Simulation summary

pristine (010) facet of Pnma NiSi (smallest lattice constant b), S atom (bonded to 2 C, and to Si of the surface) of intact adsorbed thiophene, adsorption density 0.89 nm⁻² / PBEsol ΔSCF on r²SCAN+rVV10 geometries (remark: its lab check passed, but had no case like this; the thin slab distorts; the surface is metastable, as it has a lower form) / S 2p3/2 binding energy (referenced to the Fermi level, calibrated to one measured line) 163.65 eV
Al(dmap)(CH3)2 adsorbed on Al-terminated θ-CuAl2(001), dmap: 1-dimethylamino-2-propoxide / rev-vdW-DF2 / shortest adsorbate-surface Al-Al bond length 2.79 angstrom / shortest O-Al distance (adsorbate O, surface Al) 1.90 angstrom / shortest N-Al distance (adsorbate N, surface Al) 2.24 angstrom / Al-C bond length of the adsorbed species 1.99 angstrom / internal C-C bond length of the adsorbate 1.53 angstrom / Al-O bond length of the adsorbed species 1.89 angstrom
the reaction Mo(cyclo[CCHCHCHCHCH])* → Mo* + cyclo[CCHCHCHCHCH]* on Mo(321) precovered with 7.2 C per nm², 1.11 nm² cell / optB88-vdW//rev-vdW-DF2 (remark: this method puts whole depositions too far uphill; the surface itself rearranges; the layer rearranges into a higher form than its reference, and a lower one may exist) / reaction energy with each species adsorbed separately -0.17 eV
amorphous InGaZnO4 generated with a cooling rate of 270 K/ps, In atom (with a share of the trapped electrons; neighbours O at 2.19 and 2.21 Å; nearest metal Zn at 3.09 Å; 3.0 Å from the defect) at interstitial H (charge -1; as a hydroxyl; nearest metals Ga at 2.6 Å, Zn at 2.6 Å, Ga at 2.7 Å, Zn at 2.7 Å and In at 3.0 Å) / r²SCAN (remark: not checked against measurements; a learned potential made the glass; it may ionize in a larger cell; metals trap two of the electrons, and in HSE06 such forms are almost never as stable as charge +1; includes a lasting rearrangement of the glass; without the cell's charged background, about 0.2 eV higher per unit of positive charge; with the core hole its sign may differ) / initial-state In 1s core-level binding energy shift relative to the In average in the defect-free film -0.15 eV / initial-state In 1s core-level shift (CLS) from the same atom's binding energy in the pristine structure -0.71 eV